RhSr5 (Pnma) by r2SCAN → energy of formation -0.13 eV/atom